1. MoSn4S10 (space group P-3m1): rev-vdW-DF2 crystal density 4.511 g/cc, ⟨d_NN⟩ 2.556 Å, a-axis length 3.606 Å, length of lattice vector c 29.15 Å, mean Mo-site bond distance (CN = 6) 2.492 Å